First-principles data

IrCo [P-6m2], (11-20) surface, 6.6 Å film by DFT-PBEsol => E_surf 3.16 J/m2